Simulation summary

When Nb on W's site beside a vacancy of S in free-standing monolayer 2H-WS2 is calculated with dielectric-dependent range-separated hybrid r2SCAN (remark: such values missed their lab check), the (0/1−) charge transition level above the VBM is 0.98 eV, the (0/1−) charge transition level below the CBM is 1.95 eV and the (0/-1) transition level referenced to vacuum is -5.46 eV.

When the reaction Cl* + H* → HCl(g) (recombinative desorption) at the two atoms of one dimer (Si-Cl and Si-H) on H-terminated Si(001)-(2×1) apart from the reaction site, with one subsurface Sb atom directly below the reaction site (2.36 nm² cell) is calculated with rev-vdW-DF2//r2SCAN+rVV10 (remark: r2SCAN+rVV10 missed its lab check on barriers), the ΔE‡ is 1.92 eV, the reverse barrier from the adsorbed products is 0.10 eV and the ΔE‡_overall, largest rise from any state to a subsequent one, desorption step included is 1.94 eV.

When an isolated pair of neutral Au and Tl atoms (lowest electronic state found, head-on collision, by centre-of-mass energy) is calculated with scalar-relativistic r2SCAN (remark: not checked against measurements), the minimum approach distance at an energy of 300 eV is 1.060 Å, the minimum approach distance at an energy of 1000 eV is 0.803 Å and the minimum approach distance at an energy of 3000 eV is 0.602 Å.

We ran LAK on r2SCAN geometries on an O atom (bonded to 1 In and 2 Ga at 1.82 to 2.14 Å) in amorphous multicomponent oxide with In, Ga and Zn cations in a mole ratio of 2:2:1 (defect-free, quenched sample 5) (remark: such values missed their lab check; a learned potential made the glass; the sign means little, as η is near 1) and found that its ¹⁷O C_Q is -4.46 MHz.

When gaseous ICl (name: iodine monochloride) is calculated with ωB97M-V//ωB97X-D3(BJ), the E(cation//cation) − E(cation//neutral) is -0.06 eV and the ΔE_relax (anion, neutral geometry → anion geometry) is -1.20 eV.

We ran HSE06 on r2SCAN geometries on an In atom (with a share of the trapped electrons; neighbours O at 2.05, 2.19, 2.25 and 2.27 Å; nearest metal Zn at 2.93 Å; 1.76 Å from the defect) at an O vacancy (charge 0; the missing O was bonded to 2 In and 1 Zn; nearest metals Zn at 1.7 Å, In at 1.8 Å, In at 2.3 Å, Ga at 3.2 Å and Ga at 3.2 Å) in amorphous InGaZnO₄ quenched at 270 K/ps (remark: such values missed their lab check, which had only other elements; a learned potential made the glass) and found that its ¹¹⁵In C_Q is -296 MHz and its electric-field-gradient (EFG) asymmetry η is 0.67.

We ran PBEsol (partly with r2SCAN force constants) + T-matrix and Boltzmann transport on a substitutional tantalum dopant (TaSi) in diamond cubic Si (Fd3̄m) (charge -1, 2 unpaired electrons, no free-carrier scattering) (remark: the same calculation in r2SCAN missed its lab check on dopants that give free carriers; leaves out scattering by the defect's spin or reorientation; from a small supercell, whose images affect the defect strongly) and found that its critical defect concentration for a 10% drop in κL at 300 K is 1.2e+18 per cm³ and its critical defect concentration for a 50% drop in κL at 300 K is 3.5e+19 per cm³.

When wurtzite Al₀.₆₇Sc₀.₃₃N co-doped with Ca (2.08% of cation sites) and Ti (2.08% of cation sites) (stress-free, one quasi-random Al30Sc16TiCaN48 cell) is calculated with r2SCAN+rVV10, the ε11^S (static, ⊥ c) is 9.69 and the static dielectric constant along c at fixed strain is 13.45.

We ran DFT-r2SCAN on an O atom (bonded to 3 In; 3.63 Å from the defect) at interstitial H (charge +1; as a hydroxyl; nearest metals Ga at 2.5 Å, Ga at 2.6 Å, In at 2.7 Å, In at 2.8 Å and In at 2.9 Å) in amorphous In-Ga-O with In:Ga = 2:1 (remark: not checked against measurements; a learned potential made the glass; without the cell's charged background, about 0.2 eV higher per unit of positive charge; with the core hole its sign may differ) and found that its O 1s BE shift (initial state only) vs. mean O BE of the defect-free film is -0.21 eV and its initial-state O 1s core-level shift (CLS) from the same atom's binding energy in the pristine structure is 0.05 eV.

When a parallel bilayer of ZrS2 on GaSe in AbbA AbC stacking (sites lettered from the bottom, anions in capitals, strained to a common lattice) is calculated with rev-vdW-DF2 (remark: not checked against measurements; sensitive to the choice of valence shells), the stacking energy ΔE referenced to AbbA BcA is 68.03 meV per unit cell and the d_int (distance between the layers' facing atomic planes) is 3.624 Å.

When the (111) twin boundary in MnP-type NiSi is calculated with DFT-PBEsol (remark: not checked against measurements; the cut leaves faces that lie above the crystal's plain ones), the work of separation of the interface is 3.27 J/m2.

When AgCa (Cmcm) ((100) top surface, current along [001], single crystal with fully diffuse surfaces) is calculated with r2SCAN + a Boltzmann size-effect model (remark: not checked against measurements; its bulk resistivity comes from a calculation that missed its lab check), the thin-film resistivity at 295 K and 5 nm thickness is 12.6 micro-ohm cm, the thin-film resistivity at 295 K and 10 nm thickness is 10.2 micro-ohm cm and the thin-film resistivity at 295 K and 20 nm thickness is 8.87 micro-ohm cm.

We ran PBEsol on r2SCAN geometries on an additional germanium atom in the amorphous InGaZnO₄ matrix (Fermi level at mid-gap) (remark: not checked against measurements; a learned potential made the glass; the cell was lower at charge +3, which isn't counted) and found that its thermodynamically stable charge state is 4 e.

When the gas-phase dissociative electron attachment e⁻ + Mg(NEtMe)(OH) → Mg(OH) + NEtMe⁻ is calculated with r2SCAN-D4//ωB97X-D3(BJ) (remark: not checked against measurements), the thermodynamic energy threshold E_thr at 0 K is 2.14 eV.

We ran optB88-vdW//rev-vdW-DF2 on CN adsorbed on Mo(111) (remark: the same calculation in rev-vdW-DF2 missed its lab check) and found that its E_form (ref. CH₄(g), NH₃(g), H₂(g)) is 0.66 eV.

When an iridium adatom on copper (100) is calculated with DFT-PBEsol (remark: the same calculation in r2SCAN+rVV10 missed its lab check on barriers), the activation energy for adatom hopping along the easiest direction is 1.195 eV and the exchange-mechanism migration barrier of the adatom at the surface is 0.677 eV.

When the reaction O-[C4H12NSi]* + HfCp(NMe2)3 → O-Hf(C5H5)(NMe2)2* + [C4H12NSi]NMe2 (HfCp(NMe2)3 = (cyclopentadienyl)tris(dimethylamido)hafnium) at a full inhibitor layer of bis(dimethylamino)dimethylsilane (bound by SiMe2(NMe2)2 + H* → SiC4H12N* + C2H7N; 1.7 per nm²) on amorphous HfO₂ with 6.7 OH/nm² (1.19 nm² cell, gas at 10 Pa) is calculated with transition-state theory on r2SCAN+rVV10 (remark: not checked against measurements; a higher saddle may lie on the way; an unconfirmed saddle; one patch of a glass that a learned potential made; other bonds change too; with estimated vibrations), the log10 of the site-normalised net rate (s⁻¹) at 150 °C, parallel reactions not considered is -22.9, the log10 of the site-normalised net rate (s⁻¹) at 250 °C, parallel reactions not considered is -19.9 and the log10 of the site-normalised net rate (s⁻¹) at 350 °C, parallel reactions not considered is -17.8.

We ran DFT-r2SCAN on diffusion of the Ti vacancy along the (011) twin boundary in C54 TiSi2 (with a the shortest axis and c the longest) (remark: not checked against measurements) and found that its migration barrier Em, [100] direction is 4.06 eV, its migration barrier Em, [011̄] direction is 2.48 eV, its migration barrier along the easiest direction, referenced to bulk is -1.37 eV and its migration barrier in the easiest direction minus the bulk's, plus the segregation energy is -1.82 eV.

We ran HSE06 on r2SCAN+rVV10 geometries on Si:ZrO₂ in the antipolar Pbca phase, 6.25 cation% Si (clamped to the polar phase's (111) plane at +1% biaxial strain, in its own lowest orientation, one quasi-random Zr30Si2O64 cell) (remark: not checked against measurements; the polar phase is strongly distorted) and found that its energy referenced to the polar Pca21 film is 53.7 meV per formula unit.

We ran B3LYP-D4/C-PCM with 12 explicit outer waters on the [Si(C₄H₄O₆)(OH)₃]⁻ anion in water (trigonal bipyramidal, singlet, ligand bound by 1 alcohol O and 1 carboxyl O, protonated at alcohol O and carboxyl O; ligand, in any protonation state: L-tartrate) and found that its mean bond length from Si to the ligand's alcohol O is 1.695 Å, its mean length of the Si–O bonds to the ligand's carboxyl donors is 1.934 Å, its mean Si–OH bond distance is 1.683 Å, its number of H-bonds donated by the solute to the outer waters is 5 and its number of hydrogen bonds accepted from outer-sphere water molecules is 7.

We ran rev-vdW-DF2 on SiF adlayer/TiSi(210) (Si-terminated, b < c < a) (0.97 nm² cell) and found that its WF at 10.3 per nm² is 6.62 eV, its mean Bader charge per adsorbate at 10.3 per nm² is -0.19 e, its WF at 12.3 per nm² is 6.66 eV, its mean Bader charge per adsorbate at 12.3 per nm² is -0.20 e, its WF at 13.3 per nm² is 6.71 eV and its mean Bader charge per adsorbate at 13.3 per nm² is -0.19 e.

When one impact of a neutral 25 eV Ar atom on clean (100) surface of Si₀.₅Ge₀.₅ with a p(2×2) arrangement of buckled dimers (incident along the normal, aimed at a point 0.1 Å from the highest atom, which is Ge, on a line that passes 0.09 Å from Ge at the top and 1.84 Å from Ge 1.7 Å below the top, slab at 0 K, depths below the host's highest atom, negative above it) is calculated with r2SCAN molecular dynamics (remark: one trajectory, not a mean), the kinetic energy (KE) of the bombarding particle after 54.6 fs is 1.84 eV.

When a free-standing (111) film of 5 cation layers cut from monoclinic (P21/c) ZrO2 (at -3% biaxial strain, bare) is calculated with r2SCAN+rVV10 (remark: not checked against measurements), the mean cation q_Bader (cation layer 1 from the surface, two-face average) is 2.63 e, the mean cation q_Bader (cation layer 2 from the surface, two-face average) is 2.67 e and the mean cation q_Bader (cation layer 3 from the surface, two-face average) is 2.67 e.

We ran HISS on an O vacancy near the interface of m-HfO₂(001) on a-SiO₂ (5.9 Å into the monoclinic HfO2 from interface 2, at a site bonded to 3 Hf) (remark: one site in one model; shallow levels aren't counted) and found that its stable charge q for EF at the VBM of monoclinic HfO₂ is 2 e and its charge state of lowest formation energy, Fermi level at the CBM of monoclinic HfO₂ is -2 e.